## BaBiS3 [Pm-3m]
HSE12 results
volume: 27.8 Å³ per atom

## rhombohedral SrLa<sub>2</sub>PbO<sub>6</sub> [R-3]
HSE06 results
bulk modulus: 88 GPa

## rhombohedral CaInAsSe [R3m]
SevenNet-0 (machine-learned potential) results
bulk modulus: 35 GPa

## monoclinic AlSbSe [P2<sub>1</sub>/m], at the lattice parameters of AlAsSe
LDA results
theoretical smallest direct gap: 1.044 eV